Simulation summary

Zn<sub>3</sub>PCl<sub>3</sub> (Pm, no. 6) was studied in r2SCAN, where its effective mass of electrons equals 0.30 mₑ.

La2Rh4NiPdB2 (I4/mmm) was studied in rev-vdW-DF2, where its mean density of states in a window of roughly ±0.2 eV centred on E<sub>F</sub> equals 0.181 states/eV per atom.

SrCu<sub>2</sub>SiS<sub>4</sub> (I-42m, no. 121) was studied in r2SCAN (remark: without LO-TO splitting), where its top zone-centre optical mode equals 520 cm⁻¹.

Within r2SCAN, copper germanide (Pm-3m, no. 221) is found to have a λ<sub>e</sub>-ph of 0.332 and an electronic mean free path ℓ at 300 K of 12.94 nm.

HfZrTiN<sub>3</sub> (C2, no. 5) was studied in r2SCAN+rVV10, where its mean density of states in a window of roughly ±0.4 eV centred on E<sub>F</sub> equals 0.385 states/eV per atom.

Within SevenNet-l3i5 (machine-learned potential), V3Re2WP6 (P-31m) is found to have an E<sub>f</sub> of -0.56 eV/atom.

CuAl (Cmme, no. 67) (at the lattice parameters of AgAl) was studied in PBEsol (remark: doubtful), where its mean density of states in a window of roughly ±0.2 eV centred on E<sub>F</sub> equals 0.343 states/eV per atom.

Within WC, Rb<sub>2</sub>CuAuC<sub>4</sub> (Pmmm, no. 47) is found to have an effective mass of electrons of 0.34 mₑ.

Within rigid-ion Morse (force field), BaAl<sub>2</sub>Ge<sub>2</sub>O<sub>8</sub> (P-3, no. 147) is found to have a Voigt–Reuss–Hill shear modulus of 33.61 GPa, a Hill Young's modulus E<sub>H</sub> of 86.89 GPa, an elastic stiffness constant C<sub>11</sub> of 136.9 GPa, an elastic stiffness constant C<sub>12</sub> of 57.71 GPa, an elastic stiffness constant C<sub>13</sub> of 37.99 GPa and an elastic stiffness constant C<sub>33</sub> of 100.2 GPa.

MgCd2BiClI2 (Pm) was studied in PBEsol (remark: doubtful: the gap is so narrow that the bands may be crossed or inverted), where its theoretical E<sub>g</sub>^dir equals 0.023 eV.

SrCaAuBi (F-43m, no. 216) was studied in PBEsol, where its Voigt–Reuss–Hill shear modulus equals 21.74 GPa, its Hill Young's modulus E<sub>H</sub> equals 56.00 GPa, its elastic stiffness constant C<sub>11</sub> equals 87.44 GPa, its elastic stiffness constant C<sub>12</sub> equals 22.42 GPa and its elastic stiffness constant C<sub>44</sub> equals 16.51 GPa.

Ta<sub>2</sub>WRu<sub>2</sub> (I4mm, no. 107) was studied in HSE06 (remark: doubtful: it includes the strain energy of another functional's geometry), where its E<sub>f</sub> equals -0.18 eV/atom.

Within r2SCAN, Ga<sub>4</sub>AlN<sub>4</sub>As (I-4m2, no. 119) (P = 20 GPa) is found to have a min. optical phonon freq. at Γ (imag. as negative) of 66.18 cm⁻¹.

HfRh2Zn (Immm) was studied in PET-MAD-S 1.6 (machine-learned potential), where its mean atomic volume equals 14.9 Å3/atom.

Within MACE-MPA-0 (machine-learned potential), Sr<sub>2</sub>Au<sub>2</sub>ZnSi<sub>5</sub> (Amm2, no. 38) (under uniaxial strain of -1% in the [100] direction) is found to have a mean atomic volume of 20.0 Å3/atom.

Within r2SCAN+D3(BJ), CaC<sub>2</sub>N<sub>2</sub>Se<sub>2</sub> (C2/c, no. 15) (under uniaxial strain of +1.2% in the [010] direction) is found to have a theoretical VBM–CBM gap of 3.33 eV.

Mg<sub>3</sub>ZnS<sub>3</sub>Te (R3m, no. 160) was studied in HSE06, where its E<sub>f</sub> equals -1.24 eV/atom.

Within MEAM (force field), rock-salt TiC (Fm-3m) (+0.5% uniaxial strain along [110]) is found to have an energy relative to the unstrained structure of 0.298 meV/atom and an axial stress under uniaxial loading (tensile positive) of 1.761 GPa.

Within HSE06+D3(BJ), TaBSe (R-3m, no. 166) is found to have a bulk modulus B<sub>0</sub> of 105 GPa.

Within HSE06, HfPd2Au (I4/mmm) is found to have a theoretical VBM–CBM gap of 0.00 eV.

Within HSE06, zinc orthostannate (Imma, no. 74) is found to have a mean atomic volume of 11.7 Å3/atom.

Rb<sub>2</sub>AuCuSe<sub>2</sub> (C2/m, no. 12) (at the lattice parameters of Rb<sub>2</sub>AuCuTe<sub>2</sub>) was studied in PBEsol+D3(BJ), where its theoretical VBM–CBM gap equals 1.39 eV.

Within PBEsol, InGa<sub>2</sub>PAs<sub>2</sub> (Cm, no. 8) is found to have a mean atomic volume of 23.5 Å3/atom.

Mg<sub>2</sub>GeSe<sub>4</sub> (Fd-3m, no. 227) (P = 1.5 GPa) was studied in BLYP, where its mean atomic volume equals 24.3 Å3/atom.